Computed values

wurtzite GaN with Y on 16.7% of the cation sites, (0001) film at +3% biaxial strain, one quasi-random Ga40Y8N48 cell, single domain
functional: r2SCAN+rVV10
remark: not checked against measurements
e33: 1.86 C m⁻²
e31: -0.34 C m⁻²
e15: -0.17 C m⁻²
effective e<sub>31</sub> of a clamped film: -1.08 C m⁻²

Σ29 (730)[001] symmetric tilt grain boundary in rock-salt TiN
functional: r²SCAN
remark: not checked against measurements
ideal fracture energy referenced to plain, relaxed crystal surfaces: 2.38 J m-2
single-crystal cleavage work parallel to the boundary planes: 4.36 J m-2

one Ti-for-Si substitution 4.2 Å deep in TaSi<sub>2</sub>(10-12) with Si termination
functional: BEEF-vdW on rescaled rev-vdW-DF2 geometries
remark: the same calculation in rev-vdW-DF2 missed its lab check on pure metals
reaction energy ΔE for host + Ti(s) → Ti-substituted host + Si(s): 0.97 eV

BAs [F-43m], 30° Shockley partial, Burgers vector 1/6⟨112⟩, line along ⟨110⟩, glide plane (111), core structure: shuffle set, without the glide set's core column, dipole array with cores 16 Å apart
functional: dielectric-dependent r2SCAN hybrid on r2SCAN geometries
remark: the same calculation in HSE06 missed its lab check
highest occupied electronic state of the two cores, referenced to the bulk valence band edge (bulk E<sub>g</sub> = 1.9 eV): 0.18 eV
lowest unoccupied state above the bulk valence band maximum, over both dislocation cores, for a bulk band gap of 1.9 eV: 0.88 eV

α-cristobalite SiO<sub>2</sub>(101) terminated by 4.9 non-geminal single silanol groups per nm², reaction O-SiMe3* + NH3 → O-H* + SiMe3(NH2) (inhibitor's displacement; following O-H* + SiMe3(NMe2) → O-SiMe3* + HNMe2; the grafted Si is bonded to one O of the surface), lateral cell area of 1.63 nm²
functional: ωB97M-V//r2SCAN+rVV10
remark: not checked against measurements
adsorption energy before reaction (negative if bound): -0.65 eV
ΔE<sub>rxn</sub> from the separated reactants to the separated products: 1.07 eV
reaction energy ΔE, separated reactants → adsorbed products (before desorption): 0.26 eV
desorption energy of the gaseous product: 0.81 eV

unsupported 6-cation-layer (101) slab cleaved from ferroelectric o-HfO<sub>2</sub> (Pca21), c-axis polarization, 36 Å² cell, 3 H<sub>2</sub>O added to each surface, 1 H⁺ relocated from the positively poled to the negatively poled surface
functional: r2SCAN+rVV10
remark: not checked against measurements
effective coordination number (ECoN) of cation layer 1 from the positive polar face: 6.1
effective coordination number (ECoN) of cation layer 2 from the positive polar face: 7.0
effective coordination number (ECoN) of cation layer 3 from the positive polar face: 6.8
effective coordination number (ECoN) of cation layer 4 from the positive polar face: 6.8
effective coordination number (ECoN) of cation layer 5 from the positive polar face: 6.9
effective coordination number (ECoN) of cation layer 6 from the positive polar face: 6.5

polar orthorhombic (Pca21) HfO<sub>2</sub> with V on 6.25% of the cation sites and N on 3.12% of the anion sites, at zero stress, one Hf<sub>30</sub>V<sub>2</sub>O<sub>62</sub>N<sub>2</sub> SQS realization, spatially uniform switching, roles of polar and spacer layers exchanged
functional: r2SCAN+rVV10
remark: this method missed its lab check; real films switch at far lower fields
forward-switching intrinsic E<sub>c</sub>, from the steepest gradient of the energy–polarization path: 11.5 MV/cm
E<sub>c</sub> (intrinsic, max. path slope, backward): 9.8 MV/cm

the gas-phase ion-pair formation e⁻ + Ni(CO)3(PMe3) → Ni(CO)3⁻ + PMe3⁺ + e⁻
functional: B2GP-PLYP-D3(BJ)//ωB97X-D3(BJ)
remark: not checked against measurements; the double hybrid and the other functionals disagree; spin-contaminated
0 K thermochemical threshold energy: 8.83 eV

reaction Al(CH3)3* → Al(CH3)2* + CH3* on Al-terminated θ-CuAl2(001) precovered with 2.2 hfac per nm², 1.83 nm² cell, hfac: hexafluoroacetylacetonate
functional: r2SCAN+rVV10//rev-vdW-DF2
remark: the same calculation in rev-vdW-DF2 missed its lab check on clean surfaces' barriers; the surface itself rearranges; counts from the reactant's rearranged layer; the search may have missed a lower arrangement of the layer; it binds differently on the clean surface; the clean surface's cell may differ in width
ΔE<sub>TS</sub> relative to the clean surface (gas-phase reference for both): 0.81 eV

elementary step HCHO* → HCO* + H* at the Hf/N-terminated (100) surface of HfN
functional: r2SCAN+rVV10//rev-vdW-DF2
remark: not checked against measurements; the program warned about an electronic state
energy change of the surface reaction, each species adsorbed on its own: 0.58 eV

gaseous HCS, name: thioformyl radical
functional: B2GP-PLYP-D3(BJ)//ωB97X-D3(BJ)
adiabatic ionization potential: 7.57 eV

homogeneous gas reaction in which Ru(C<sub>6</sub>H<sub>6</sub>) oxidatively adds H<sub>2</sub>O to afford RuH(C<sub>6</sub>H<sub>6</sub>)(OH)
functional: transition-state theory with Eckart tunneling on ωB97M-V//ωB97X-D3(BJ) (ωB97X-V for some structures)
remark: this method missed its lab check on rates; needs a change of spin, so may be far slower; may be far slower at low pressure
decadic logarithm of the infinite-pressure rate coefficient in cm³ s⁻¹ molecule⁻¹ for the singlet route at 100 °C: -17.6
decadic logarithm of the infinite-pressure rate coefficient in cm³ s⁻¹ molecule⁻¹ for the singlet route at 200 °C: -16.7
decadic logarithm of the infinite-pressure rate coefficient in cm³ s⁻¹ molecule⁻¹ for the singlet route at 300 °C: -16.1
decadic logarithm of the infinite-pressure rate coefficient in cm³ s⁻¹ molecule⁻¹ for the singlet route at 400 °C: -15.6

gaseous In(acac), acac: acetylacetonato
functional: PBE0-D3(BJ)
In-O bond distance, center to ligand: 2.236 Å
IAO atomic charge at the In centre: 0.51 e
Bader partial charge on the In centre: 0.76 e

the gas-phase dissociative ionization e⁻ + SiFBrI → SiFI⁺ + Br + 2 e⁻
functional: PBE0-D3(BJ)//ωB97X-D3(BJ)
remark: not checked against measurements
0 K thermochemical threshold energy: 11.66 eV

reaction Si(CH3)(OCH(CH2N(CH3)2)(CH3))* → dmap* + SiCH3* on Cu(111), dmap: 1-dimethylamino-2-propoxide
functional: rev-vdW-DF2
Si–O distance in the transition state, breaking bond: 2.68 Å
transition-state imaginary-mode wavenumber with immobile slab atoms, sign dropped: 97 cm⁻¹
net atomic Bader charges summed over the adsorbate in the transition state: -0.15 e
ΔZPE‡ (forward): -0.04 eV

the gas-phase dissociative electron attachment e⁻ + SbCl2(NCO) → SbCl2 + NCO⁻
functional: PBE0-D3(BJ)//ωB97X-D3(BJ)
remark: not checked against measurements
0 K thermochemical threshold energy: -0.09 eV

oxygen vacancy near the a-HfO<sub>2</sub>/a-InGaZnO<sub>4</sub> interface, 1.9 Å into the amorphous HfO2 from interface 1, total charge +2, reaction: H in the O vacancy + H on a nearby anion → the vacancy + H2
functional: HSE06 + transition-state theory with a kT/h prefactor
remark: one path at one site in one model; not checked against measurements
log10 of the reverse-reaction rate per second with zero-point vibrational energy correction, 125 °C: 8.0
log10 of the reverse-reaction rate per second with zero-point vibrational energy correction, 400 °C: 10.2

As + N dissociation channel of the isolated AsN molecule, parent molecule: arsenic mononitride
functional: ωB97M-V//ωB97X-D3(BJ)
remark: not checked against measurements
BDE(0 K): 4.65 eV

scission of surface-bound CCCC into surface-bound CCC and a carbon adatom on Ru(0001)
functional: harmonic transition-state theory on r2SCAN+rVV10//rev-vdW-DF2
remark: the same calculation in rev-vdW-DF2 missed its lab check on barriers
log10 of the forward rate constant in s⁻¹ at 200 °C: 1.8
log10 of the forward rate constant in s⁻¹ at 300 °C: 3.6
log10 of the forward rate constant in s⁻¹ at 400 °C: 5.0
base-10 logarithm of the per-site reverse rate constant in s⁻¹ at 300 °C and unit coverages: -3.3

N on O's site in amorphous In-Zn oxide (In:Zn = 5:1), at an O site originally bonded to In at 2.04 Å, In at 2.07 Å, In at 2.11 Å, Fermi level at the conduction band minimum, against ½N2 and ½O2
functional: DD-PBE0
remark: a learned potential made the glass; not checked against measurements, and a related check on crystals missed; a single hole may be bound too weakly; one site in one model
defect formation energy E^f[X^q] for q = 0: 4.71 eV

gaseous MoO2Cl2(OH2)⁻, doublet, in loosely held pieces, anion of: aquadichlorodioxomolybdenum
functional: ωB97X-D3(BJ)
energy of zero-point vibrations: 0.902 eV
ω<sub>min</sub> (harmonic): 30 cm⁻¹
highest normal-mode frequency (harmonic): 3824 cm⁻¹

cubic gallium(III) phosphide [F-43m, no. 216], P-site Se at the (111) ISF, net charge +1 e
functional: r2SCAN (VASP)
remark: not checked against measurements; uncertain by about 0.005 eV from the potential step across the fault
dopant segregation energy at the site closest to the fault plane, taken from the side of the polar fault with the lower dopant energy, negative values meaning segregation is favored: -0.025 eV

the aqueous cleavage of the Ge-H bond of GeH(SiH3)(OH)-H (a cluster model of SiGe) by HF, 3 further explicit waters, etchant at 1 mol/L, an alternative to the lowest path found, direct path with no adduct
functional: PBE0-D3(BJ)/SMD//B3LYP-D4
remark: this method missed its lab check; ωB97M-V's barriers for Ge and SiGe are far above those from measured etch rates
ΔG‡ at 25 °C (maximum rise in G from the reactants or any prior minimum): 120.1 kJ/mol

clean (110) surface of molybdenum, tricarbonyl(trimethylenemethane)ruthenium adsorbed on a full inhibitor layer of butanethiol (bound by BuSH → C4H9S* + ½ H2; 5.9 per nm²), less one molecule per cell,, slab cell with a surface area of 1.54 nm²
functional: rev-vdW-DF2//r2SCAN+rVV10
remark: not checked against measurements
adsorption energy for molecular (undissociated) adsorption, negative if favorable: -0.34 eV

an O vacancy with added N near the interface of amorphous SiO2 on amorphous InGaZnO4, 3.3 Å into the amorphous InGaZnO4 from interface 1
functional: HISS
remark: one site in one model; a metastable level in HSE06; the glass itself may hold the carrier; the passivant doesn't stay bonded at the defect; includes a wider rearrangement of the stack; an unsure charge correction; its depth differs with its charge; the same calculation in HSE06 missed its lab check
thermodynamic transition level ε(+4/+3) relative to the valence band maximum of amorphous InGaZnO<sub>4</sub>: 3.08 eV

gaseous RhMe(CO)4, name: tetracarbonyl(methyl)rhodium
functional: binary-encounter-Bethe (BEB) theory on Hartree-Fock orbitals with an ωB97M-V threshold
remark: not checked against measurements; Hartree-Fock's electronic state may differ from DFT's
total electron-impact ionization cross section at 10 eV: 0.320 Å²
total electron-impact ionization cross section at 12 eV: 0.935 Å²
total electron-impact ionization cross section at 15 eV: 2.13 Å²
total electron-impact ionization cross section at 20 eV: 4.83 Å²
total electron-impact ionization cross section at 30 eV: 10.5 Å²
total electron-impact ionization cross section at 50 eV: 16.0 Å²

clean Ge(100) surface with the p(2×2) buckled-dimer reconstruction, one impact of a neutral 25 eV Ar atom, incident along the normal, on a line that passes 0.78 Å from Ge 3.0 Å below the top and 1.28 Å from Ge 4.4 Å below the top, slab at 0 K
functional: r2SCAN molecular dynamics
remark: one trajectory, not a mean
maximum depth reached by the incident Ar (zero at the highest slab atom, positive into the slab): 2.18 Å
r<sub>min</sub>(projectile–Ge) over the trajectory: 1.67 Å
maximum Ge recoil energy in the slab: 6.11 eV

diamond cubic elemental silicon [Fd-3m, no. 227], Sb–vacancy pair (SbSi–VSi), charge 0, spin 1/2, about Cs symmetry, nucleus: Sb with 3 Si at 2.57 to 2.59 Å, part of the defect, 3.58 Å from the atom with the most spin
functional: HSE
remark: the ground state is unsure; the isotropic part lacks core polarization
smallest-magnitude principal value of the ¹²¹Sb hyperfine tensor: 373 MHz
A(¹²¹Sb) principal value (second largest in magnitude): 396 MHz
¹²¹Sb principal hyperfine coupling constant of largest magnitude: 418 MHz

the reaction CHCHCO* + O* → CCHCO* + OH* on Co(0001)
functional: rev-vdW-DF2
C–H distance in the transition state, breaking bond: 1.46 Å
d<sub>TS</sub>(H-O), forming bond: 1.25 Å
transition-state imaginary-mode wavenumber with immobile slab atoms, sign dropped: 1591 cm⁻¹
net atomic Bader charges summed over the adsorbate in the transition state: -1.74 e
ΔZPE‡ (forward): -0.13 eV

CH adlayer on the Al-terminated γ-TiAl(110) surface, lateral cell area: 1.37 nm²
functional: r2SCAN+rVV10//rev-vdW-DF2
remark: not checked against measurements; the surface itself rearranges; the slab's lower magnetic state isn't used
mean reaction energy per adsorbate for forming the adlayer from CH<sub>4</sub>(g) and H<sub>2</sub>(g), at 8.8 nm⁻²: 1.22 eV

zinc-blende Si<sub>0.5</sub>Ge<sub>0.5</sub>, Ge vacancy next to an interstitial F atom (V<sub>Ge</sub>–F<sub>i</sub>), an ordered alloy, charge -2, spin 1/2, about Cs symmetry, nucleus: Ge with 4 Si at 2.40 to 2.43 Å, 4.13 Å from the atom with the most spin, mean of 2 alike
functional: DD-PBE0 on HSE06 geometries
remark: rough, as it's sensitive to the k-mesh; the isotropic part lacks core polarization
isotropic ⁷³Ge hyperfine constant: -8.22 MHz
uniaxial part (A∥ − A<sub>iso</sub>)/2 of the Ge-73 hyperfine tensor: -1.40 MHz

adsorbate-free monoclinic ZrO<sub>2</sub>(-111), reaction HfCl4 → HfCl3* + Cl* (dissociative adsorption), lateral cell area of 1.33 nm²
functional: ωB97M-V//r2SCAN+rVV10
remark: r2SCAN+rVV10 missed its lab check on barriers; a lower path may exist
energy barrier measured from the adsorbed state: 0.87 eV
ΔE‡ measured from the infinitely separated reactants: -2.82 eV
activation energy of the reverse reaction: 0.42 eV